Computed values

| Compound | Symmetry | System | Theory | Electron work function [eV] |
|---|---|---|---|---|
| hP16-tungsten triboride | P63/mmc, no. 194 | (11-22) facet, top layer 3 B, then 2 W | r2SCAN meta-GGA | 4.83 |
| La4GeSb2Se | P2/m, no. 10 | (001) facet, top layer a half layer of GeSe, then 2 La | r²SCAN+rVV10 | 4.36 |